Computed values

Within r2SCAN meta-GGA, cleavage fracture on (111) planes in InAs [#216] (cut with steps, periodic cell with sides 8.64 and 8.64 Å and included angle 60°) (remark: not checked against measurements; may depend on the slab's thickness) is found to have a relaxed work of separation W_sep for the lowest-energy structure found with r2SCAN (both surfaces combined) of 1.399 J m⁻². Within PBEsol on rescaled r²SCAN geometries, cleavage through a sheet of In on Cu sites in the (111) plane of Cu [Fm-3m] (9.04 In per nm² or 1 per 2 primitive cells of the plane, neutral cell, cut between atomic planes 2.06 Å apart) (remark: not checked against measurements) is found to have a relaxed cleavage energy (sum over both faces) of 1.591 J m⁻². Brittle cleavage along a (111) sheet of Ca solutes occupying Ir lattice sites in Ir [#225] (Ca areal density 3.91 nm⁻², i.e. 1 per 4 in-plane primitive cells, uncharged cell, interlayer spacing 2.22 Å at the cut) was studied in PBEsol on rescaled r²SCAN geometries (remark: not checked against measurements), where its relaxed cleavage energy (sum over both faces) equals 3.98 J m⁻². Within RPBE on rescaled r²SCAN geometries, cleavage fracture on (211) planes in CoAl [#221] (separated between two adjacent mixed Co–Al layers, originally 1.15 Å apart) (remark: not checked against measurements) is found to have a relaxed work of separation W_sep in the 1×1 surface cell (both surfaces combined) of 4.65 J m⁻². Cleavage on the (10-14) plane of AlN [P63mc] (wurtzite structure, cut between atomic planes 0.38 Å apart, with Al outermost on both sides) was studied in r2SCAN meta-GGA (remark: not checked against measurements; the clean faces are a reconstruction, which may need heat to form; may depend on the slab's thickness), where its relaxed work of separation W_sep in the 1×1 surface cell (both surfaces combined) equals 6.10 J m⁻². Cleavage fracture on (110) planes in HfC [#225] (4.64 Å × 6.56 Å simulation cell, separated along a stepped cut) was studied in r²SCAN+rVV10 on r²SCAN geometries (remark: not checked against measurements), where its relaxed work of separation W_sep for the lowest-energy structure found with r2SCAN (both surfaces combined) equals 6.43 J m⁻².